[PBEsol on rescaled r²SCAN geometries] TaC [Fm-3m], free-standing 0.22 nm thick (100) film, 1 atomic layer, 300 K, current along [001] (remark: not checked against measurements): ballistic conductance per unit width at E − E_F = -0.2 eV = 2.13 G₀/nm, ballistic conductance per unit width at E − E_F = -0.1 eV = 2.23 G₀/nm, ballistic conductance per unit width at E − E_F = +0.1 eV = 2.73 G₀/nm, ballistic conductance per unit width at E − E_F = +0.2 eV = 3.02 G₀/nm
[r²SCAN with a full core hole] amorphous In-Ga mixed oxide with a molar In-to-Ga ratio of 1:1, O atom (neighbours Ga at 2.01 Å (which has 5 O), In at 2.12 Å (5 O), In at 2.16 Å (5 O), In at 2.32 Å (5 O); 2.4 Å from the defect) at an O vacancy (charge +2; the missing O was bonded to 1 In and 2 Ga; nearest metals Ga at 1.9 Å, Ga at 2.1 Å, In at 2.4 Å, In at 3.4 Å and In at 3.6 Å) (remark: such values missed their lab check; a learned potential made the glass): shift in the O K-edge absorption threshold with respect to the same atom without the defect = 0.68 eV, centre-of-gravity shift of the O K-edge absorption spectrum with respect to the same atom in the defect-free cell = -0.16 eV
[r²SCAN on r²SCAN+rVV10 geometries] a free-standing (-111) film of 6 cation layers cut from monoclinic (P21/c) Hf0.5Zr0.5O2, Hf and Zr in alternate planes, bare, doped with 2 In for Hf and 1 O vacancy per 44 Å² cell, dopants in the second cation layer (remark: the same calculation in r2SCAN+rVV10 missed its lab check; includes a move of the O vacancy to the surface): segregation energy per In atom from the film center, negative if favored = -0.272 eV per In
[RPBE//rev-vdW-DF2] the reaction CoCp(CO)2* → Co(cyclo[CCHCHCHCH])(CO)2* + H* on Si-terminated CoSi2(111) precovered with 5.4 CH3 per nm², 1.49 nm² cell (remark: the surface itself rearranges): E_TS − E(gas-phase reactant) = 1.70 eV
[RPBE//r²SCAN+rVV10] initially bare Ir(100), after adsorbing 6.8 I per nm², reaction I(g) → I(surface), 1.18 nm² cell (remark: r2SCAN+rVV10 missed its lab check): mean energy change of the reaction on going from zero to this coverage = -2.19 eV
[LAK ΔSCF on r²SCAN geometries] monoclinic HfO2(010) between TiN(001) electrodes with 3.7 more O per nm², Ti atom (bonded to 6 N at 1.84 to 2.40 Å; bonded to the added N; 0.3 Å outside the electrode's outer plane) at N on O's site (2.1 Å into the monoclinic HfO2(010) from the electrode's outer plane) in a stack (remark: atoms' shifts narrowly missed their lab check; one small model of the interface): Ti 2p3/2 BE (vs. E_F, calibrated to one measured line) = 455.73 eV, Ti 2p core-level shift relative to the mean binding energy inside the defect-free electrode = 0.89 eV
[PBEsol + non-self-consistent spin-orbit coupling on rescaled r²SCAN geometries] PtSi [#62], free-standing [001] NW (diameter 0.95 nm), 28-atom Pt₁₄Si₁₄ repeat unit, axial transport at 300 K (remark: not checked against measurements; partly reconstructed from the ideal cut): ballistic quantum conductance at ΔE_F = -0.2 eV = 1.35 G₀, ballistic quantum conductance at ΔE_F = -0.1 eV = 1.22 G₀, ballistic quantum conductance at ΔE_F = +0.1 eV = 2.04 G₀, ballistic quantum conductance at ΔE_F = +0.2 eV = 1.85 G₀
[optB88-vdW//rev-vdW-DF2] SiHCl₂ adsorbate on Rh(100) (remark: the same calculation in rev-vdW-DF2 missed its lab check): ΔE_form with HCl, SiH₄ and H₂ gases as the energy reference = -3.53 eV